First-principles data

- LiIrBi2O6 [R3], Si substituting for Bi (site 2 of 2), 1 in 6: rMS-RPBEl (remark: doubtful: it includes the strain energy of another functional's geometry) substitution energy -2.25 eV
- rhombohedral WNbS4 [#160], Se-for-S substitution (Se(S)) (site 3 of 8), on 1 of 24 sublattice sites: rev-vdW-DF2 (remark: doubtful: it includes the strain energy of another functional's geometry) substitution energy 0.67 eV
- orthorhombic Ga3ZnRh4Sr2 [#21], Sn-for-Ga substitution (Sn(Ga)) (4-fold site), on 1 of 9 sublattice sites: PET-MAD-S 1.6 (machine-learned potential) substitution energy 0.15 eV
- monoclinic GaSc5N6 [#12], Pb-for-Sc substitution (Pb(Sc)) (site 2 of 3), on 1 of 15 sublattice sites: DFT (LDA) (remark: doubtful: it includes the strain energy of another functional's geometry) substitution energy 7.31 eV
- orthorhombic ordered Cd0.25Hg0.75S0.25Te0.75 [#38], Ag-for-Cd substitution (Ag(Cd)), on 1 of 4 sublattice sites: PET-OMat-S (machine-learned potential) substitution energy 0.88 eV
- tetragonal InPd6La [#123], Hg-for-In substitution (Hg(In)), on 1 of 4 sublattice sites: SOGGA11 substitution energy 1.18 eV
- Mg3RhPt2 [P-3m1], Cd substituting for Mg (next to 4 Pt and 4 Rh), 1 in 24: hybrid DFT (HSE06) substitution energy 1.03 eV
- monoclinic sodium hexafluorovanadate(III), Mg-for-vanadium substitution (Mg(V)), on 1 of 4 sublattice sites: DFT-PBEsol substitution energy -2.08 eV
- monoclinic Ga4CdSb4Se [#8], S-for-Sb substitution (S(Sb)) (site 2 of 4), on 1 of 12 sublattice sites: DFT (LDA) (remark: doubtful: it includes the strain energy of another functional's geometry) substitution energy -0.14 eV
- tetragonal Al2Ti [#139], Pb-for-Al substitution (Pb(Al)), on 1 of 18 sublattice sites: TM (remark: doubtful: it includes the strain energy of another functional's geometry) substitution energy 1.57 eV
- B11 AuTi, Re-for-Au substitution (Re(Au)), on 1 of 16 sublattice sites: WC (remark: doubtful: it includes the strain energy of another functional's geometry) substitution energy 1.82 eV
- pyrite-type zinc peroxide, Ga-for-Zn substitution (Ga(Zn)), on 1 of 16 sublattice sites: AM05 (remark: doubtful: it includes the strain energy of another functional's geometry) substitution energy 0.80 eV